DFT results

underdense amorphous InGaZnO4 of density 4.75 g/cm³, O atom (bonded to 2 Ga and 1 Zn; 2.91 Å from the defect) at an O vacancy (charge 0; the missing O was bonded to 2 In and 1 Ga; nearest metals Ga at 1.4 Å, In at 1.7 Å, In at 2.3 Å, Ga at 3.3 Å and Zn at 3.8 Å)
functional: LAK on r2SCAN geometries
remark: such values missed their lab check; a learned potential made the glass
quadrupole coupling C_Q of ¹⁷O: -4.32 MHz

a-Ga2O3, O atom (neighbours Ga at 1.90 Å (which has 5 O), Ga at 1.97 Å (3 O), Ga at 2.17 Å (5 O); 3.02 Å from the defect) at interstitial H (charge -1; as H on metal; nearest metals Ga at 1.5 Å, Ga at 2.3 Å, Ga at 3.0 Å, Ga at 3.4 Å and Ga at 3.5 Å)
functional: LAK on r2SCAN geometries
remark: such values missed their lab check; a learned potential made the glass; usually not the lowest form at this charge; includes a lasting rearrangement of the glass
quadrupole coupling C_Q of ¹⁷O: 3.71 MHz
field-gradient asymmetry η: 0.56

a-In-Ga-O (cation ratio In:Ga = 2:1), O atom (neighbours Ga at 1.91 Å (which has 4 O), In at 2.15 Å (4 O), In at 2.23 Å (6 O), In at 2.30 Å (5 O); 2.61 Å from the defect) at an O vacancy holding one H (charge -1; as H on metal; the missing O was bonded to 3 In and 1 Ga; nearest metals In at 1.7 Å, Ga at 2.2 Å, In at 2.2 Å, Ga at 2.5 Å and Ga at 3.5 Å)
functional: HSE06 on r2SCAN geometries
remark: such values missed their lab check; a learned potential made the glass; metals trap two of the electrons, and in HSE06 such forms are almost never as stable as charge +1; the sign means little, as η is near 1
quadrupole coupling C_Q of ¹⁷O: 1.82 MHz
field-gradient asymmetry η: 1

amorphous In-Ga oxide (In:Ga = 1:1), O atom (bonded to 2 In and 1 Ga at 1.84 to 2.18 Å) (the higher in coupling of 2 such), defect-free, quenched sample 3
functional: r2SCAN
remark: such values missed their lab check; a learned potential made the glass; the sign means little, as η is near 1
quadrupole coupling C_Q of ¹⁷O: 4.66 MHz
field-gradient asymmetry η: 0.91